one germanium atom incorporated substitutionally on the tantalum sublattice 0.6 Å beneath the epsilon-TaN(10-11) surface terminated by nitrogen, Ge relaxes off the site / rev-vdW-DF2 / height of Ge above the clean surface's top atoms: 0.26 Å / displacement of Ge from the lattice site: 1.04 Å / distance from Ge to the nearest N: 1.91 Å / Bader charge of Ge: 0.51 e / largest displacement of a host atom: 0.22 Å